* InBiS2 in R-3m: HSE volume 26.5 Å³ per atom